Simulation summary

According to r²SCAN, an O atom (bonded to 2 In and 2 Ga; 3.20 Å from the defect) at interstitial H (charge -1; as H on metal; nearest metals In at 1.8 Å, In at 2.8 Å, Zn at 3.1 Å, Ga at 3.1 Å and Zn at 3.3 Å) in amorphous InGaZnO4 cooled from the melt at 270 K/ps (remark: such values missed their lab check; a learned potential made the glass; usually not the lowest form at this charge) has a NQCC C_Q for ¹⁷O of 3.25 MHz and an EFG asymmetry parameter η of 0.87. According to ωB97M-V//ωB97X-D3(BJ), gaseous SiHEt (name: ethylhydridosilicon) has an E(cation//cation) − E(cation//neutral) of -0.41 eV. According to transition-state theory with Eckart tunneling on PBE0-D3(BJ)//ωB97X-D3(BJ), the gas-phase reaction CH3CH2OH + Si(OCH3)(OSiH3)3 → CH3OH + Si(OSiH3)3(OCH2CH3) (second reactant: a molecular model of a methoxy group; surface modeled: silica) (remark: not checked against measurements) has a decadic logarithm of the reaction rate constant in cm³ per molecule per second at 100 °C in the high-pressure limit of -27.1, a decadic logarithm of the reaction rate constant in cm³ per molecule per second at 200 °C in the high-pressure limit of -25.0, a decadic logarithm of the reaction rate constant in cm³ per molecule per second at 300 °C in the high-pressure limit of -23.5 and a decadic logarithm of the reaction rate constant in cm³ per molecule per second at 400 °C in the high-pressure limit of -22.4. According to rev-vdW-DF2, a CH3 overlayer on the Si-terminated (011) face of IrSi (b < a < c axis setting) (cell cross-section 1.57 nm^2) (remark: a forced packing, past saturation) has a surface work function at 11.4 adsorbates/nm² of 4.11 eV, a q_Bader per adsorbate (average, 11.4 nm⁻²) of -0.38 e, a surface work function at 12.1 adsorbates/nm² of 4.09 eV and a q_Bader per adsorbate (average, 12.1 nm⁻²) of -0.37 e. At the CCSD(T)//ωB97X-D3(BJ) level, the gas-phase ion-pair formation e⁻ + BMe(NEt2) → B(NEt2)⁺ + CH3⁻ + e⁻ (remark: not checked against measurements) shows a thermochemical threshold at 0 K of 10.81 eV. At the LAK on r2SCAN geometries level, an O atom (neighbours Ga at 1.86 Å (which has 4 O), Zn at 1.96 Å (4 O), In at 2.15 Å (3 O); 4.35 Å from the defect) at an O vacancy holding one H (charge 0; as H on metal; the missing O was bonded to 1 In, 1 Ga and 2 Zn; nearest metals Ga at 1.8 Å, Zn at 2.3 Å, In at 2.5 Å, Zn at 2.5 Å and Ga at 3.4 Å) in amorphous In-Ga-Zn oxide (In:Ga:Zn = 1:1:2) (remark: not checked against measurements; a learned potential made the glass; this form is never the stable one in HSE06) shows a one-third of the trace of the ¹⁷O hyperfine tensor of -47.9 MHz, an oxygen-17 principal hyperfine parameter A of smallest magnitude of -36.4 MHz, a principal ¹⁷O hyperfine coupling constant of intermediate magnitude of -36.9 MHz and an oxygen-17 principal hyperfine parameter A of largest magnitude of -70.6 MHz. At the transition-state theory on HSE06//r2SCAN+rVV10 with r2SCAN+rVV10's prefactor level, a single Nb adatom on 1L-MoS2 (remark: the same calculation in r2SCAN+rVV10 missed its lab check on barriers) shows a per-path rate constant for hopping in the lowest-barrier direction at 25 °C of 1.4 s⁻¹, a per-path rate constant for hopping in the lowest-barrier direction at 100 °C of 500 s⁻¹, a per-path rate constant for hopping in the lowest-barrier direction at 250 °C of 400000 s⁻¹ and a per-path rate constant for hopping in the lowest-barrier direction at 400 °C of 1.6e+07 s⁻¹. At the harmonic transition-state theory on RPBE//rev-vdW-DF2 level, the reaction Co(acac)3* → Co(CH3C(O)CHC(CH2)O)(acac)2* + H* on Co/Si-terminated CoSi(100) (acac: acetylacetonate) (remark: the reactant is unbound in this method, so this means little) shows a log10 k_fwd (s⁻¹) at 200 °C of 2.4, a log10 k_fwd (s⁻¹) at 300 °C of 4.1 and a log10 k_fwd (s⁻¹) at 400 °C of 5.2. At the r2SCAN + Landauer transport level, the Σ11 (113)[1-10] symmetric tilt grain boundary in rock-salt TiN (remark: this method missed its lab check on pure metals' clean boundaries; may not be converged) shows a specific resistance of 2.25 fΩ m², an average electron reflection coefficient of 73.6 % and a G/A (Landauer) of 0.3272 ×10¹⁵ S/m². According to HSE06 on r2SCAN+rVV10 geometries, ML GaS atop polar ML CuInP2S6 (cells: √3×√3 on 1×1, rotation: 30°, strained to fit: polar layer, its dipole: away from GaS, its contact side: without Cu) (remark: not checked against measurements) has a calculated energy band gap of 2.26 eV. According to r²SCAN, amorphous indium gallium zinc oxide (In:Ga:Zn = 1:4:1 in atomic ratio) with interstitial oxygen (charge -1, with O bonded to Ga at 1.94 Å, Zn at 2.01 Å, Ga at 2.13 Å) (remark: a learned potential made the glass) has a q_Bader of that O of -0.98 e. According to r²SCAN, amorphous indium gallium zinc oxide (In:Ga:Zn = 2:1:2 in atomic ratio) with interstitial oxygen (at a site where it rests at charge 0 as a peroxide ion, with O bonded to Zn at 1.99 Å, Zn at 2.05 Å, and O bonded to Ga at 2.10 Å, In at 2.24 Å, Zn at 2.25 Å) (remark: a learned potential made the glass; not checked against measurements, and a related check on crystals missed; a single hole may be bound too weakly; one site in one model) has an effective electron correlation energy (U) of -0.13 eV.